Simulation summary

Q: What does PBEsol on HSE06 geometries give for a Zn-on-Al substitution next to a Zr-on-Al substitution in wurtzite AlN (charge -1, spin 1/2, about Cs symmetry, nucleus: Zr with 5 N at 1.99 to 2.70 Å, part of the defect and with the most spin)?
A: The Voronoi spin population of the atom is 0.551 electrons.

Task: estimate the PBEsol on HSE06 geometries result for a Ga antisite on the As site next to a S-on-As substitution in cubic GaAs (charge +1, spin 1, about Cs symmetry, nucleus: Ga with 4 Ga at 2.39 to 2.52 Å, part of the defect and with the most spin) (remark: the ground state is unsure).
Answer: Voronoi spin population of the atom 0.373 electrons

Q: What does r²SCAN on HSE06 geometries give for a C-on-O substitution next to an O vacancy in ferroelectric orthorhombic HfO2 (charge +1, spin 1/2, on the O site with 4 Hf at a mean 2.18 Å and the O site with 4 Hf at a mean 2.18 Å, about C1 symmetry, nucleus: Hf with 6 O at 1.99 to 2.84 Å and 1 C at 2.15 Å, 2.15 Å from the atom with the most spin) (remark: this charge is never the stable one; the electron may be partly the host's own)?
A: The Voronoi spin population of the atom is 0.004 electrons.

Q: What does r²SCAN on HSE06 geometries give for a C-on-B substitution next to a C-on-N substitution in h-BN (No. 194) (at the measured lattice, charge +1, spin 1/2, about C2v symmetry, nucleus: C with 2 N at 1.36 Å and 1 C at 1.43 Å, part of the defect, 1.43 Å from the atom with the most spin)?
A: The Voronoi spin population of the atom is 0.015 electrons.

Task: estimate the r²SCAN on HSE06 geometries result for Al on Si's site next to Ti on Si's site in beta-Si3N4 (P63/m) (charge 0, spin 1/2, about C1 symmetry, nucleus: Ti with 4 N at 1.83 to 1.89 Å, part of the defect, 4.48 Å from the atom with the most spin).
Answer: Voronoi spin population of the atom -0.002 electrons

Task: estimate the HSE result for Cu on Hf's site in HfSiO4 (I41/amd) (charge -1, spin 1, about C2v symmetry, nucleus: Si with 4 O at 1.61 to 1.63 Å, 2.67 Å from the atom with the most spin).
Answer: Voronoi spin population of the atom -0.003 electrons, net s-electron spin within the atom's projector augmented-wave sphere -0.002 electrons, p-projected spin magnetization within the atom's PAW sphere -0.002 electrons and atomic d spin population ρd (PAW sphere) -0.002 electrons

Task: estimate the HSE result for Mn on Si's site in 3C-SiC (F-43m) (3C polytype, charge +1, spin 1, about Td symmetry, nucleus: Si with 4 C at 1.88 to 1.89 Å, 4.36 Å from the atom with the most spin, mean of 6 alike) (remark: may be spin-contaminated).
Answer: Voronoi spin population of the atom 0.000 electrons

Task: estimate the r²SCAN on HSE06 geometries result for an Y-on-Si substitution in zinc-blende Si0.5Ge0.5 (an ordered alloy, charge 0, spin 1/2, about Cs symmetry, nucleus: Si with 4 Ge at 2.39 to 2.42 Å and 1 Y at 3.33 Å, 2.39 Å from the atom with the most spin) (remark: sensitive to the k-mesh).
Answer: Voronoi spin population of the atom 0.011 electrons

Task: estimate the PBEsol on HSE06 geometries result for a Bi-vacancy complex in diamond cubic Si (No. 227) (charge +1, spin 1, about Cs symmetry, nucleus: Bi with 3 Si at 2.74 to 2.77 Å, part of the defect, 3.31 Å from the atom with the most spin) (remark: the ground state is unsure; not a gapped ground state in this method).
Answer: Voronoi spin population of the atom 0.056 electrons

Q: What does r²SCAN on HSE06 geometries give for a Ga antisite on the P site in 3C-GaP (charge 0, spin 1, about C3v symmetry, nucleus: P with 4 Ga at 2.33 to 2.36 Å, 4.0 Å from the atom with the most spin, mean of 3 alike) (remark: the ground state is unsure)?
A: The Voronoi spin population of the atom is 0.022 electrons.

Q: What does HSE give for Hf on Al's site next to Zr on Al's site in α-Al2O3 (R-3c) (charge -1, spin 1/2, about C1 symmetry, nucleus: Hf with 6 O at 2.06 to 2.21 Å, part of the defect, 2.56 Å from the atom with the most spin)?
A: The Voronoi spin population of the atom is 0.271 electrons, the net s-electron spin within the atom's projector augmented-wave sphere is 0.002 electrons, the p-projected spin magnetization within the atom's PAW sphere is 0.004 electrons and the atomic d spin population ρd (PAW sphere) is 0.234 electrons.

Task: estimate the DD-PBE0 on HSE06 geometries result for an Y-on-Ge substitution in α-quartz GeO2 (charge 0, spin 1/2, about C1 symmetry, nucleus: Ge with 4 O at 1.74 Å, 3.69 Å from the atom with the most spin) (remark: a lower, rearranged state exists).
Answer: Voronoi spin population of the atom 0.000 electrons

Q: What does HSE give for Ag on Zn's site next to a vacancy of O in wurtzite ZnO (P63mc) (charge 0, spin 1/2, about Cs symmetry, nucleus: Ag with 3 O at 2.33 to 2.34 Å, part of the defect and with the most spin) (remark: this charge is never the stable one)?
A: The Voronoi spin population of the atom is 0.192 electrons, the net s-electron spin within the atom's projector augmented-wave sphere is 0.035 electrons, the p-projected spin magnetization within the atom's PAW sphere is 0.017 electrons and the atomic d spin population ρd (PAW sphere) is -0.026 electrons.

Q: What does r²SCAN on HSE06 geometries give for Be on C's site next to O on C's site in C (Fd-3m) (charge +1, spin 1/2, about Cs symmetry, nucleus: C with 4 C at 1.53 to 1.55 Å, 4.02 Å from the atom with the most spin, mean of 2 alike)?
A: The Voronoi spin population of the atom is 0.023 electrons.

Q: What does r²SCAN on HSE06 geometries give for Mn on Si's site in Si2N2O (Cmc21) (charge 0, spin 3/2, about C1 symmetry, nucleus: Si with 1 O at 1.62 Å and 3 N at 1.72 to 1.73 Å, 2.97 Å from the atom with the most spin)?
A: The Voronoi spin population of the atom is 0.009 electrons.

Q: What does DD-PBE0 on HSE06 geometries give for As on N's site next to Fe on Ga's site in wurtzite GaN (P63mc) (charge +1, spin 2, about C3v symmetry, nucleus: Fe with 3 N at 1.91 Å and 1 As at 2.30 Å, part of the defect and with the most spin) (remark: may be spin-contaminated)?
A: The Voronoi spin population of the atom is 3.562 electrons.

Task: estimate the HSE result for a Ga-on-Zr substitution next to a Nb-on-Zr substitution in m-ZrO2 (charge -1, spin 1/2, about C1 symmetry, nucleus: Zr with 7 O at 2.06 to 2.27 Å, 3.43 Å from the atom with the most spin).
Answer: Voronoi spin population of the atom 0.006 electrons, net s-electron spin within the atom's projector augmented-wave sphere 0.002 electrons and atomic d spin population ρd (PAW sphere) 0.005 electrons

Q: What does PBEsol on HSE06 geometries give for an Al-on-Hf substitution next to a F-on-O substitution in ordered Hf0.5Zr0.5O2 (No. 7) (polar orthorhombic phase, Hf and Zr in alternate (001) planes, charge -1, spin 1/2, on the O site with 2 Hf and 1 Zr at a mean 2.11 Å, about C1 symmetry, nucleus: F with 1 Al at 1.93 Å, 1 Hf at 2.40 Å and 1 Zr at 2.56 Å, part of the defect, 2.56 Å from the atom with the most spin)?
A: The Voronoi spin population of the atom is 0.007 electrons.

Q: What does PBEsol on HSE06 geometries give for a N-on-O substitution next to a N-on-O substitution in rutile SnO2 (No. 136) (charge +1, spin 1/2, about C1 symmetry, nucleus: Sn with 4 O at 1.96 to 2.08 Å and 2 N at 2.09 to 2.14 Å, 2.09 Å from the atom with the most spin) (remark: this charge is never the stable one)?
A: The Voronoi spin population of the atom is 0.008 electrons.

Q: What does r²SCAN on HSE06 geometries give for an Os-on-Ti substitution in rutile (TiO2) (charge +3, spin 1/2, about D2h symmetry, nucleus: Os with 6 O at 1.84 to 1.88 Å, part of the defect and with the most spin)?
A: The Voronoi spin population of the atom is 0.641 electrons.

Q: What does PBEsol on HSE06 geometries give for a Co-on-Mg substitution in MgO (No. 225) (charge +2, spin 1/2, about D3d symmetry, nucleus: Co with 6 O at 1.92 Å, part of the defect and with the most spin) (remark: a mean over unlike nuclei or directions; another electronic state than HSE06's)?
A: The Voronoi spin population of the atom is 0.805 electrons.

Task: estimate the r²SCAN on HSE06 geometries result for Al on Ga's site next to Ti on Ga's site in β-Ga2O3 (C2/m) (charge 0, spin 1/2, on the Ga site with 6 O at a mean 2.00 Å and the Ga site with 6 O at a mean 2.00 Å, about C1 symmetry, nucleus: Ga with 4 O at 1.83 to 1.87 Å, 3.29 Å from the atom with the most spin).
Answer: Voronoi spin population of the atom 0.004 electrons

Task: estimate the r²SCAN on HSE06 geometries result for Hf on La's site next to a vacancy of La in hexagonal La2O3 (P-3m1) (charge -1, spin 1/2, about C1 symmetry, nucleus: La with 7 O at 2.32 to 2.89 Å, 2.65 Å from the atom with the most spin) (remark: this charge is never the stable one; not fully relaxed).
Answer: Voronoi spin population of the atom -0.003 electrons